Simulation summary

With B3LYP-D4/C-PCM, we obtain for the first transition state encountered when aqueous Cl⁻ breaks the Zr-O bond of Zr(OH)₃-OZr(OH)₃ (a cluster representing ZrO₂) (3 further explicit waters, etchant at 1 mol/L, a path on which the metal first binds the new group; at this point: Zr-Cl forms) a ∠(incoming group···central atom–leaving group) of 97 deg.
Calculations on the first transition state in the aqueous cleavage of the In-O bond of In(OH)2(H2O)-OSn(OH)3 (a cluster model of an oxide of In, Ga, Zn or Sn, such as IGZO or ITO) by H3PO4 (3 further explicit waters, etchant at 1 mol/L, a path on which the metal first binds the new group; at this point: In-O forms) with B3LYP-D4/C-PCM yield a ∠(incoming group···central atom–leaving group) of 76 deg.